[r2SCAN+rVV10] SrSnSe₂ in C2/c, #15: computed bandgap = 0.88 eV